Calculated properties

HSE06+D3 predicts that CsYTe3O8 in #148 has a theoretical least direct gap of 4.73 eV.